{"compound": "orthorhombic Sr2HfTe4", "space_group": "Pbam", "method": "TASK", "average electron effective mass [m_0]": 0.53}
{"compound": "tetragonal Sr4SnS5", "space_group": "I4/m", "method": "DFT-LDA", "median ħω of optical transitions [eV]": 4.396}
{"compound": "tetragonal Nb2W (001)", "space_group": "I4/mmm", "system": "14.6-Å-thick slab", "method": "r2SCAN+SOC", "specific surface energy [J m-2]": 2.61}
{"compound": "La6CuSe5", "space_group": "C2/m", "system": "(010) surface, 19.1 Å film", "method": "DFT (PBEsol)", "electron work function [eV]": 2.73}